{"formula": "Ge2 Si3", "sg": "C2/m", "case": "Vac(Ge)[0] defect (next to 1 Ge and 3 Si), simulation box of 30 atoms", "xc": "DFT (PBEsol)", "mean outward shift of the defect site's first shell of neighbours [Å]": -0.367, "largest shift of a host atom [Å]": 0.640}
{"formula": "Br1 Cl3 Ti1", "sg": "P1", "xc": "r²SCAN+D3(BJ)", "mean distance from Br to its nearest neighbour [Å]": 2.417}
{"formula": "Ge3 Si1 Ti2", "sg": "C2", "case": "(100) slab, 8.7 Å slab", "xc": "DFT (PBEsol)", "remark": "doubtful: it includes the strain energy of another functional's geometry", "surface energy [J/m²]": 1.62}
{"formula": "Li2CuVS4", "sg": "P-42m", "xc": "BLYP", "electron effective mass [electron masses]": 2.51}
{"formula": "Ca4 La3 Sr1", "sg": "Im-3m", "xc": "DFT (PBEsol)", "density [g/cm³]": 3.528, "mean distance to the nearest neighbour [Å]": 3.703, "lattice constant a [Å]": 8.553, "mean distance from Sr to its 8 nearest neighbours [Å]": 3.703, "mean distance from La to its 8 nearest neighbours [Å]": 3.703}
{"formula": "C1 Ge2 Si6 Sn3", "sg": "Cm", "xc": "r2SCAN meta-GGA", "remark": "doubtful: it includes the strain energy of another functional's geometry", "energy of mixing from Si6CSn5 and Si6CGe5 in the Cm structure [meV/atom]": 92.28}
{"formula": "Al5 Ta1 Ti2", "sg": "P4/mmm", "case": "Nb(Ta) defect, 1 out of 4", "xc": "PET-OMat-S (machine-learned potential)", "substitution energy [eV]": -0.26}
{"formula": "NbC", "sg": "F-43m", "case": "Sb substituting for Nb, 1 in 16", "xc": "TPSS", "remark": "doubtful: it includes the strain energy of another functional's geometry", "substitution energy [eV]": 2.93}
{"formula": "Mo1 S1 Te1", "case": "2D sheet", "xc": "PBE0@PBE", "remark": "doubtful", "ionization energy [eV]": 6.50}
{"formula": "HfSnZr2O6S2", "sg": "Fmm2", "case": "Nb substituting for Zr, 1 in 4", "xc": "DFT (PBE)", "remark": "doubtful: it includes the strain energy of another functional's geometry", "substitution energy [eV]": 2.76}
{"formula": "Hf3 S4 Se2", "sg": "P-3m1", "case": "Sb(Se) defect, 1 out of 8", "xc": "DFT-LDA", "remark": "doubtful: the moment doesn't fit the electron count, so bands are partly filled on this k-mesh", "net spin moment of the cell [μB]": 0.556, "largest spin moment on one atom [μB]": 0.222}
{"formula": "Au1 S1", "case": "thin film exposing the (10-10) face, approximately 10 Å thick", "xc": "DFT (PBEsol)", "work function [eV]": 5.65}